DFT results

Crystal; Case; Method; Remark; Result
CoCp2 adsorbed on Al/Co-terminated CoAl(110); -; rev-vdW-DF2; the program warned about an electronic state; "ΔE_ZPE upon adsorption -0.02 eV; q_Bader(ads) 0.03 e; adsorption-induced work function change at a coverage of one adsorbate per 1.6 nm² -1.42 eV; maximum harmonic vibrational wavenumber of the adsorbate 3152 cm^-1"
adsorbed AlH(CH3)F on the Al-terminated γ-TiAl(110) surface; -; rev-vdW-DF2; -; "ΔE_ZPE upon adsorption 0.01 eV; q_Bader(ads) -1.04 e; adsorption-induced work function change at a coverage of one adsorbate per 1.37 nm² 0.02 eV; maximum harmonic vibrational wavenumber of the adsorbate 3013 cm^-1"
ZnF2 on Mo(110); -; rev-vdW-DF2; "an adsorbate has partly split; some starts fell apart, so it may be short-lived"; "ΔE_ZPE upon adsorption 0 eV; q_Bader(ads) -1.03 e; adsorption-induced work function change at a coverage of one adsorbate per 1.12 nm² 0.05 eV; maximum harmonic vibrational wavenumber of the adsorbate 418 cm^-1"
CH3CCH/MoSi2(10-11) (hexagonal phase, Si termination); -; rev-vdW-DF2; -; "ΔE_ZPE upon adsorption 0.1 eV; q_Bader(ads) -1.53 e; adsorption-induced work function change at a coverage of one adsorbate per 1.07 nm² -0.39 eV; maximum harmonic vibrational wavenumber of the adsorbate 3004 cm^-1"
PH3 on Ru(0001); -; rev-vdW-DF2; some starts fell apart, so it may be short-lived; "ΔE_ZPE upon adsorption 0.09 eV; q_Bader(ads) 0.15 e; adsorption-induced work function change at a coverage of one adsorbate per 1.02 nm² -0.61 eV; maximum harmonic vibrational wavenumber of the adsorbate 2320 cm^-1"
CH3N(CH3)CH2C(CH3)O on Ni(111); -; rev-vdW-DF2; -; "ΔE_ZPE upon adsorption 0.04 eV; q_Bader(ads) -0.48 e; adsorption-induced work function change at a coverage of one adsorbate per 0.85 nm² -1.43 eV; maximum harmonic vibrational wavenumber of the adsorbate 3043 cm^-1"
Ir(C2H4)2(acac) on Ir(111); acac: acetylacetonate; rev-vdW-DF2; -; "ΔE_ZPE upon adsorption -0.02 eV; q_Bader(ads) -0.01 e; adsorption-induced work function change at a coverage of one adsorbate per 1.61 nm² -1.16 eV; maximum harmonic vibrational wavenumber of the adsorbate 3115 cm^-1"
AlFI2* on Al/Rh-terminated RhAl(110); -; rev-vdW-DF2; "a bond is so stretched that an adsorbate may be little more than its pieces; some starts fell apart, so it may be short-lived"; "ΔE_ZPE upon adsorption 0.01 eV; q_Bader(ads) 0.34 e; adsorption-induced work function change at a coverage of one adsorbate per 1.01 nm² 0.11 eV; maximum harmonic vibrational wavenumber of the adsorbate 821 cm^-1"
surface-bound NH3 on aluminum-terminated Al3Ti(110); -; rev-vdW-DF2; -; "ΔE_ZPE upon adsorption 0.09 eV; q_Bader(ads) -0.05 e; adsorption-induced work function change at a coverage of one adsorbate per 1.4 nm² -0.70 eV; maximum harmonic vibrational wavenumber of the adsorbate 3414 cm^-1"
CH3CHCH2 on Rh(111); -; rev-vdW-DF2; -; "ΔE_ZPE upon adsorption 0.02 eV; q_Bader(ads) -0.01 e; adsorption-induced work function change at a coverage of one adsorbate per 1.01 nm² -0.70 eV; maximum harmonic vibrational wavenumber of the adsorbate 3044 cm^-1"
surface-bound WF4 on silicon-terminated tetragonal WSi2(112); -; rev-vdW-DF2; some starts fell apart, so it may be short-lived; "ΔE_ZPE upon adsorption 0.01 eV; q_Bader(ads) -0.82 e; adsorption-induced work function change at a coverage of one adsorbate per 1.24 nm² 0.29 eV; maximum harmonic vibrational wavenumber of the adsorbate 634 cm^-1"
surface-bound CO2 on silicon-terminated NiSi2(111); -; rev-vdW-DF2; -; "ΔE_ZPE upon adsorption -0.01 eV; q_Bader(ads) -2.11 e; adsorption-induced work function change at a coverage of one adsorbate per 1.15 nm² 0.34 eV; maximum harmonic vibrational wavenumber of the adsorbate 995 cm^-1"
Ti(C6H6)2 adsorbed on Si-terminated C49-TiSi2(021) (axes a < c < b); -; rev-vdW-DF2; -; "ΔE_ZPE upon adsorption 0.05 eV; q_Bader(ads) 0.36 e; adsorption-induced work function change at a coverage of one adsorbate per 1.9 nm² -1.11 eV; maximum harmonic vibrational wavenumber of the adsorbate 3131 cm^-1"
surface-bound SiI4 on silicon-terminated CoSi2(111); -; rev-vdW-DF2; -; "ΔE_ZPE upon adsorption 0.01 eV; q_Bader(ads) -0.02 e; adsorption-induced work function change at a coverage of one adsorbate per 1.12 nm² -0.19 eV; maximum harmonic vibrational wavenumber of the adsorbate 390 cm^-1"
CH3CH(CH3)NCCH2* on Al/Ni-terminated NiAl(110); -; rev-vdW-DF2; -; "ΔE_ZPE upon adsorption 0.04 eV; q_Bader(ads) -1.31 e; adsorption-induced work function change at a coverage of one adsorbate per 0.94 nm² -0.72 eV; maximum harmonic vibrational wavenumber of the adsorbate 3104 cm^-1"
Al(CH3CH(CH2)CH3)2Cp adsorbed on Al-terminated θ-CuAl2(001); -; rev-vdW-DF2; -; "ΔE_ZPE upon adsorption -0.08 eV; q_Bader(ads) -1.39 e; adsorption-induced work function change at a coverage of one adsorbate per 1.83 nm² -0.06 eV; maximum harmonic vibrational wavenumber of the adsorbate 3086 cm^-1"
atomic I adsorbed on Sc/Si-terminated ScSi(010) (axes c < a < b); -; rev-vdW-DF2; the program warned about an electronic state; "ΔE_ZPE upon adsorption 0.01 eV; q_Bader(ads) -0.71 e; adsorption-induced work function change at a coverage of one adsorbate per 1.16 nm² 0.64 eV; maximum harmonic vibrational wavenumber of the adsorbate 96 cm^-1"
HCl adsorbed on Si-terminated Mo3Si(110); -; rev-vdW-DF2; -; "ΔE_ZPE upon adsorption 0.03 eV; q_Bader(ads) -0.03 e; adsorption-induced work function change at a coverage of one adsorbate per 1.35 nm² -0.05 eV; maximum harmonic vibrational wavenumber of the adsorbate 2503 cm^-1"
CH3CHCHCCH* on Al/Ir-terminated IrAl(110); -; rev-vdW-DF2; -; "ΔE_ZPE upon adsorption 0.05 eV; q_Bader(ads) -1.03 e; adsorption-induced work function change at a coverage of one adsorbate per 1.02 nm² -0.74 eV; maximum harmonic vibrational wavenumber of the adsorbate 3024 cm^-1"
Pt(CH3)2(CO)2 adsorbed on Si-terminated PtSi(011) (axes b < a < c); -; rev-vdW-DF2; -; "ΔE_ZPE upon adsorption -0.01 eV; q_Bader(ads) -0.89 e; adsorption-induced work function change at a coverage of one adsorbate per 1.58 nm² -0.05 eV; maximum harmonic vibrational wavenumber of the adsorbate 3048 cm^-1"
HI adsorbed on Si-terminated ZrSi2(021) (axes c < a < b); -; rev-vdW-DF2; -; "ΔE_ZPE upon adsorption 0.03 eV; q_Bader(ads) -0.08 e; adsorption-induced work function change at a coverage of one adsorbate per 0.92 nm² -0.33 eV; maximum harmonic vibrational wavenumber of the adsorbate 1801 cm^-1"
RuF5 adsorbed on Ru/Si-terminated CsCl-type RuSi(110); -; rev-vdW-DF2; some starts fell apart, so it may be short-lived; "ΔE_ZPE upon adsorption -0.03 eV; q_Bader(ads) -2.70 e; adsorption-induced work function change at a coverage of one adsorbate per 0.97 nm² 1.22 eV; maximum harmonic vibrational wavenumber of the adsorbate 590 cm^-1"
H2O on Cu(111); -; rev-vdW-DF2; -; "ΔE_ZPE upon adsorption 0.06 eV; q_Bader(ads) 0.01 e; adsorption-induced work function change at a coverage of one adsorbate per 0.9 nm² -0.50 eV; maximum harmonic vibrational wavenumber of the adsorbate 3679 cm^-1"
IrF6 adsorbed at the (011) face of IrSi with Si termination (axis convention b < a < c); -; rev-vdW-DF2; -; "ΔE_ZPE upon adsorption -0.02 eV; q_Bader(ads) -1.84 e; adsorption-induced work function change at a coverage of one adsorbate per 1.57 nm² 1.46 eV; maximum harmonic vibrational wavenumber of the adsorbate 632 cm^-1"
Al(acac)(CH3)2 on the Al/Sc-terminated Al3Sc(111) surface; acac: acetylacetonate; rev-vdW-DF2; -; "ΔE_ZPE upon adsorption -0.05 eV; q_Bader(ads) -2.05 e; adsorption-induced work function change at a coverage of one adsorbate per 2.03 nm² -0.33 eV; maximum harmonic vibrational wavenumber of the adsorbate 3070 cm^-1"
Hf(N(CH3)2)4 adsorbed on Hf/N-terminated HfN(100); -; rev-vdW-DF2; the program warned about an electronic state; "ΔE_ZPE upon adsorption 0.09 eV; q_Bader(ads) -0.62 e; adsorption-induced work function change at a coverage of one adsorbate per 1.54 nm² -0.31 eV; maximum harmonic vibrational wavenumber of the adsorbate 3051 cm^-1"
AlH2(Me-amd) adsorbed on Al-terminated RuAl(100); Me-amd: N,N'-dimethylacetamidinate; rev-vdW-DF2; -; "ΔE_ZPE upon adsorption 0.07 eV; q_Bader(ads) -0.50 e; adsorption-induced work function change at a coverage of one adsorbate per 1.07 nm² -0.83 eV; maximum harmonic vibrational wavenumber of the adsorbate 3064 cm^-1"
SiH(CH3)3 on Co(0001); -; rev-vdW-DF2; some starts fell apart, so it may be short-lived; "ΔE_ZPE upon adsorption -0.02 eV; q_Bader(ads) -0.04 e; adsorption-induced work function change at a coverage of one adsorbate per 0.85 nm² -0.15 eV; maximum harmonic vibrational wavenumber of the adsorbate 3014 cm^-1"
CH3NCH2 adsorbed on Si-terminated TaSi2(10-12); -; rev-vdW-DF2; -; "ΔE_ZPE upon adsorption 0.07 eV; q_Bader(ads) -1.32 e; adsorption-induced work function change at a coverage of one adsorbate per 1.53 nm² -0.41 eV; maximum harmonic vibrational wavenumber of the adsorbate 3002 cm^-1"
surface-bound H2 on (001)-oriented, Mo/N-terminated beta-phase Mo2N; -; rev-vdW-DF2; -; "ΔE_ZPE upon adsorption 0.14 eV; q_Bader(ads) -0.14 e; adsorption-induced work function change at a coverage of one adsorbate per 1.08 nm² -0.12 eV; maximum harmonic vibrational wavenumber of the adsorbate 2733 cm^-1"
N2H4 adsorbed on Pt(111); -; rev-vdW-DF2; -; "ΔE_ZPE upon adsorption 0.09 eV; q_Bader(ads) 0.35 e; adsorption-induced work function change at a coverage of one adsorbate per 1.29 nm² -0.67 eV; maximum harmonic vibrational wavenumber of the adsorbate 3385 cm^-1"